DFT results

crystal	system	theory	remark	result
Pca2_1 Hf0.5Zr0.5O2 (011) slab in vacuum (6 cation layers)	polar axis along c, alternating Hf and Zr planes, 3 H2O adsorbed on each surface and 1 H⁺ transferred from the positive to the negative surface per 37 Å² cell	r2SCAN+rVV10	not checked against measurements; the bare film is only metastable	H2O adsorption energy per cell relative to the bare film (negative = favorable) -10.339 eV
Pca2_1 HfO2 (010) slab in vacuum (6 cation layers)	P ∥ c, 1 HF(ads) per face, 26 Å² cell	HSE06 on r2SCAN+rVV10 geometries	not checked against measurements; the bare film is only metastable	total-energy change on adsorption per HF added to the pristine slab (negative if stabilizing) -2.315 eV